DFT results

At the PBEsol+D3(BJ) level, BaSr3O4 (Cmmm, no. 65) shows a calculated energy band gap of 2.5 eV.
At the WC+SOC level, Ga4SnSb2Te (I-42m, no. 121) (at 4 GPa) (remark: doubtful: the gap is so narrow that the bands may be crossed or inverted) shows a calculated energy band gap of 0.1 eV.
At the HISS+SOC level, Ga2IBr (C2/m, no. 12) shows a calculated energy band gap of 1.3 eV.
At the GW (G₀W₀@HSE06) level, ScGaN2 (R-3m, no. 166) shows a calculated energy band gap of 2.8 eV.
At the DD-RSH-CAM level, C2BrNO (P-1) shows a calculated energy band gap of 7.3 eV.
According to HSE06, MgGa2Si2 (I4/mmm, no. 139) has a calculated energy band gap of 0.0 eV.
Measurements on CsF (Fm-3m) find a band gap of 10.0 eV. At the PBE0 level, B1 CsF shows a calculated energy band gap of 8.0 eV.
According to r2SCAN+rVV10, Ca4Pt2FeNiN2 (I4/mmm, no. 139) (-1.6% biaxial strain in the (001) plane) has a calculated energy band gap of 0.0 eV.